PBEsol ΔSCF on r2SCAN+rVV10 geometries run on clean (0001) surface of ruthenium, C atom (bonded to H and 2 C, and to 3 Ru of the surface) of intact adsorbed HfCp2Me2, coverage 0.99 × 10¹⁴ cm⁻² (remark: its lab check passed, but had no case like this; partly dissociated, with a bond stretched by over 18%) finished: C 1s core-level binding energy (CLBE, Fermi-level reference, aligned to one measured peak) = 285.00 eV
r2SCAN ΔSCF on r2SCAN+rVV10 geometries run on bare m-HfO2(-111) surface, C atom (in C6H18N3Sn; bonded to 3 H and N; C-N 1.47 Å; one of 5 alike) of the adsorbed product of the step Sn(NMe2)4 → Sn(NMe2)3* + NMe2*, coverage 0.76 × 10¹⁴ cm⁻² (remark: its lab check passed, but had no case like this; the product may have lower forms) finished: C 1s BE (vs. E_vac of the adsorbate-free surface, one-point calibration to experiment) = 291.17 eV
HSE06 ΔSCF on r2SCAN+rVV10 geometries run on hydroxylated α-Al2O3 (0001) facet with bridge-bonded OH at a surface concentration of 15.3/nm², C atom (in C10H24N3W; bonded to 3 H and C; one of 6 alike) of the adsorbed product of the step O-H* + W(NtBu)2(NMe2)2 → O-W(NtBu)2(NMe2)* + HNMe2, coverage 0.73 × 10¹⁴ cm⁻² (remark: its lab check passed, but had no case like this; the product may have lower forms) finished: C 1s BE (vs. E_vac of the adsorbate-free surface, one-point calibration to experiment) = 288.59 eV
PBEsol ΔSCF on r2SCAN+rVV10 geometries run on OH-terminated α-cristobalite SiO2(101) bearing 4.9 single Si–OH groups per square nanometer, C atom (bonded to H, N and 2 C; one of 4 alike) of intact adsorbed bis(N,N'-diisopropylacetamidinato)magnesium, coverage 0.61 × 10¹⁴ cm⁻² (remark: its lab check passed, but had no case like this; at best metastable, as a reacted form is lower) finished: C 1s BE (vs. E_vac of the adsorbate-free surface, one-point calibration to experiment) = 290.99 eV
RPBE ΔSCF on r2SCAN+rVV10 geometries run on clean (111) surface of iridium, C atom (bonded to H, 2 C and Ir; one of 5 alike) of intact adsorbed (1,3-cyclohexadiene)(methylcyclopentadienyl)iridium, coverage 0.98 × 10¹⁴ cm⁻² (remark: its lab check passed, but had no case like this; partly dissociated, with a bond stretched by over 18%) finished: C 1s core-level binding energy (CLBE, Fermi-level reference, aligned to one measured peak) = 283.94 eV
r2SCAN ΔSCF on r2SCAN+rVV10 geometries run on clean GaN(10-10), C atom (bonded to 3 H and Al; one of 2 alike) of intact adsorbed AlMe2(OiPr), coverage 1.01 × 10¹⁴ cm⁻² (remark: its lab check passed, but had no case like this; at best metastable, as a reacted form is lower) finished: C 1s BE (vs. E_vac of the adsorbate-free surface, one-point calibration to experiment) = 287.77 eV
r2SCAN ΔSCF on r2SCAN+rVV10 geometries run on OH-terminated m-ZrO2(-111) (4.5 bridging OH nm⁻²), C atom (bonded to 3 C) of intact adsorbed benzaldehyde, coverage 0.75 × 10¹⁴ cm⁻² (remark: its lab check passed, but had no case like this; a bond of the surface opens) finished: C 1s BE (vs. E_vac of the adsorbate-free surface, one-point calibration to experiment) = 289.52 eV
r2SCAN ΔSCF on r2SCAN+rVV10 geometries run on bare Mo(110), C atom (bonded to H and 2 C, and to Mo of the surface; C-C 1.43 to 1.45 Å, C-surface Mo 2.20 Å; one of 2 alike) of intact adsorbed SiPh(OMe)3, coverage 0.65 per nm² (remark: its lab check passed, but had no case like this) finished: C 1s core-level binding energy (CLBE, Fermi-level reference, aligned to one measured peak) = 283.97 eV
RPBE ΔSCF on r2SCAN+rVV10 geometries run on bare cubic TaN(100), distorted, C atom (bonded to 3 H and N; C-N 1.44 Å; one of 7 alike) of intact adsorbed Sn(NMe2)4, coverage 0.65 per nm² (remark: its lab check passed, but had no case like this; the thin slab distorts; the surface is metastable, as it has a lower form; the slab is probably too thin, so it may be 0.4 eV off; at best metastable, as a reacted form is lower) finished: C 1s core-level binding energy (CLBE, Fermi-level reference, aligned to one measured peak) = 286.26 eV
HSE06 ΔSCF on r2SCAN+rVV10 geometries run on hydroxylated wz-ZnO(0001) (5.6 μ-OH nm⁻²), C atom (bonded to 2 O, and to O of the surface) of intact adsorbed CO2, coverage 0.92 × 10¹⁴ cm⁻² (remark: the slab has an unscreened polarization field; the slab's own field lowers the top's lines by roughly 0.2 eV against the substrate's; a bond of the surface opens; less sure, as electrons probably drifted into a level that the hole pulls down) finished: C 1s BE (vs. E_vac of the adsorbate-free surface, one-point calibration to experiment) = 292.43 eV
PBEsol ΔSCF on r2SCAN+rVV10 geometries run on Si(100)-(2×1):H,OH with one of each on every dimer and all OH along the same edge of the row, C atom (bonded to 3 H and O; one of 4 alike) of intact adsorbed Ti(OMe)4, coverage 0.85 × 10¹⁴ cm⁻² (remark: its lab check passed, but had no case like this; the surface is metastable, as it has a lower form; at best metastable, as a reacted form is lower) finished: C 1s BE (vs. E_vac of the adsorbate-free surface, one-point calibration to experiment) = 291.01 eV
HSE06 ΔSCF on r2SCAN+rVV10 geometries run on clean AlN(10-10), C atom (in C4H10Al; bonded to 3 H and C; C-C 1.54 Å) of reacted AlEt3 (split into C4H10Al (on Al and N) and C2H5 (on Al)), coverage 1.08 × 10¹⁴ cm⁻² (remark: its lab check passed, but had no case like this; other products may be lower) finished: C 1s BE (vs. E_vac of the adsorbate-free surface, one-point calibration to experiment) = 290.36 eV
HSE06 ΔSCF on r2SCAN+rVV10 geometries run on bare a-InGaZnO4, C atom (in C4H12HfN2; bonded to 3 H and N; one of 4 alike) of the adsorbed product of the step Hf(NMe2)3* → Hf(NMe2)2* + NMe2* (earlier: Hf(NMe2)4 dissociates at its bond to NMe2), coverage 0.86 × 10¹⁴ cm⁻² (remark: its lab check passed, but had no case like this; one small patch, and a learned potential made the glass; the product may have lower forms) finished: C 1s BE (vs. E_vac of the adsorbate-free surface, one-point calibration to experiment) = 291.15 eV
r2SCAN ΔSCF on r2SCAN+rVV10 geometries run on clean (111) surface of aluminum, C atom (in C2H5; bonded to 3 H and C) of reacted GaEt3 (split into C4H10Ga (on Al) and C2H5 (on Al)), coverage 0.91 × 10¹⁴ cm⁻² (remark: its lab check passed, but had no case like this; other products may be lower) finished: C 1s core-level binding energy (CLBE, Fermi-level reference, aligned to one measured peak) = 284.42 eV
HSE06 ΔSCF on r2SCAN+rVV10 geometries run on β-Ga2O3 (010) surface without adsorbates, C atom (in C4H10Ga; bonded to 3 H and C; 3.0 Å above the adsorbate-free surface's top heavy atom) of reacted GaEt3 (split into C4H10Ga (on O) and C2H5 (on Ga)), coverage 0.73 × 10¹⁴ cm⁻² (remark: its lab check passed, but had no case like this; the surface is metastable, as it has a lower form; other products may be lower) finished: C 1s BE (vs. E_vac of the adsorbate-free surface, one-point calibration to experiment) = 290.75 eV
r2SCAN ΔSCF on r2SCAN+rVV10 geometries run on β-Si3N4 (0001) surface without adsorbates, C atom (in C4F5; bonded to 2 F and 2 C) of reacted octafluorocyclobutane (split into C4F5 (on N and Si) and 3 × F (on Si)), coverage 0.67 × 10¹⁴ cm⁻² (remark: its lab check passed, but had no case like this; the surface is metastable, as it has a lower form; other products may be lower; less sure, as electrons probably drifted into a level that the hole pulls down) finished: C 1s BE (vs. E_vac of the adsorbate-free surface, one-point calibration to experiment) = 295.31 eV
PBEsol ΔSCF on r2SCAN+rVV10 geometries run on hydroxylated anatase TiO2(001) surface (4.7 terminal OH/nm²), C atom (bonded to 3 H and C) of intact adsorbed BuPO3H2, coverage 0.78 × 10¹⁴ cm⁻² (remark: its lab check passed, but had no case like this; the real surface's full reconstruction is left out) finished: C 1s BE (vs. E_vac of the adsorbate-free surface, one-point calibration to experiment) = 290.25 eV
HSE06 ΔSCF on r2SCAN+rVV10 geometries run on clean h-La2O3(0001) surface, C atom (bonded to H and 2 C; one of 3 alike) of intact adsorbed aniline, coverage 0.83 × 10¹⁴ cm⁻² (remark: its lab check passed, but had no case like this; a little less sure, as it converged slowly) finished: C 1s BE (vs. E_vac of the adsorbate-free surface, one-point calibration to experiment) = 289.57 eV
HSE06 ΔSCF on r2SCAN+rVV10 geometries run on clean Cu2O(111), C atom (in C5H8N2; bonded to 2 N, and to O of the surface) of reacted 1,3-dimethylimidazol-2-ylidene (turned into C5H8N2O (with O from the slab, with no bond to the surface)), coverage 0.81 × 10¹⁴ cm⁻² (remark: its lab check passed, but had no case like this; another termination may be more stable; the surface is metastable, as it has a lower form; includes a rearrangement of the slab; other products may be lower; less sure, as electrons probably drifted into a level that the hole pulls down) finished: C 1s BE (vs. E_vac of the adsorbate-free surface, one-point calibration to experiment) = 293.95 eV
PBEsol ΔSCF on r2SCAN+rVV10 geometries run on clean (100) surface of germanium with p(2×2) ordering of buckled dimers, C atom (bonded to 2 H, C and Ga; C-C 1.52 Å, C-Ga 2.07 Å) of intact adsorbed GaEt3, coverage 0.78 × 10¹⁴ cm⁻² (remark: its lab check passed, but had no case like this; at best metastable, as a reacted form is lower) finished: C 1s BE (vs. E_vac of the adsorbate-free surface, one-point calibration to experiment) = 288.24 eV
r2SCAN ΔSCF on r2SCAN+rVV10 geometries run on clean (110) surface of tungsten, C atom (bonded to H, O and 2 C) of intact adsorbed AlMe2(OiPr), coverage 0.88 × 10¹⁴ cm⁻² (remark: its lab check passed, but had no case like this; at best metastable, as a reacted form is lower) finished: C 1s core-level binding energy (CLBE, Fermi-level reference, aligned to one measured peak) = 286.24 eV
r2SCAN ΔSCF on r2SCAN+rVV10 geometries run on clean In0.5Ga0.5As(110), C atom (bonded to H and 2 C) of intact adsorbed hexafluoroacetylacetone (enol), coverage 0.69 × 10¹⁴ cm⁻² (remark: its lab check passed, but had no case like this; the alloy is an ordered stand-in) finished: C 1s BE (vs. E_vac of the adsorbate-free surface, one-point calibration to experiment) = 289.16 eV
r2SCAN ΔSCF on r2SCAN+rVV10 geometries run on (111)-oriented TiN with one NH on every N site of the next growth layer, C atom (in C9H21O3Ti; bonded to H, O and 2 C; one of 3 alike) of the adsorbed product of the step N-H* + Ti(OiPr)4 → N-Ti(OiPr)3* + iPrOH, coverage 1.08 × 10¹⁴ cm⁻² (remark: its lab check passed, but had no case like this; an idealized termination; the product may have lower forms; the hole is probably overscreened in this small cell) finished: C 1s core-level binding energy (CLBE, Fermi-level reference, aligned to one measured peak) = 287.90 eV
HSE06 ΔSCF on r2SCAN+rVV10 geometries run on non-crystalline Si2N2O with 1.7 NH2, 3.4 OH and 3.4 NH terminations per nm², C atom (in CO; bonded to O, and to N and Si of the surface) of reacted CO (turned into CH2NO (with NH2 from the slab, on Si)), coverage 0.85 × 10¹⁴ cm⁻² (remark: its lab check passed, but had no case like this; one small patch, and a learned potential made the glass; the surface is metastable, as it has a lower form; other products may be lower; less sure, as electrons probably drifted into a level that the hole pulls down) finished: C 1s BE (vs. E_vac of the adsorbate-free surface, one-point calibration to experiment) = 292.54 eV
PBEsol ΔSCF on r2SCAN+rVV10 geometries run on bare GaAs(110), C atom (bonded to H and 2 C; C-C 1.38 to 1.41 Å) of intact adsorbed Pt(MeCp)Me3, coverage 0.74 per nm² (remark: its lab check passed, but had no case like this; partly dissociated, with a bond stretched by over 18%) finished: C 1s BE (vs. E_vac of the adsorbate-free surface, one-point calibration to experiment) = 288.87 eV
r2SCAN ΔSCF on r2SCAN+rVV10 geometries run on bare Si0.5Ge0.5(100), with buckled dimers (p(2×2)), C atom (bonded to H, 2 C and Ru; one of 8 alike) of intact adsorbed RuCp2, coverage 0.82 per nm² (remark: its lab check passed, but had no case like this; one random arrangement of the alloy; partly dissociated, with a bond stretched by over 18%; less sure, as electrons probably drifted into a level that the hole pulls down) finished: C 1s BE (vs. E_vac of the adsorbate-free surface, one-point calibration to experiment) = 290.07 eV